Simulation summary

Ca4H3F5 (space group No. 6); SCAN (remark: doubtful: it includes the strain energy of another functional's geometry); ΔE_mix vs. Pnma CaF2 and Pnma CaH2 19.80 meV/atom
calcium hydride fluoride (space group No. 26); N12; ΔE_mix vs. Pnma CaF2 and Pnma CaH2 30.48 meV/atom